Simulation summary

monoclinic Se5TeY5 (space group C2/m); r2SCAN+rVV10; DOS at EF with SOC: 0.34 per eV per atom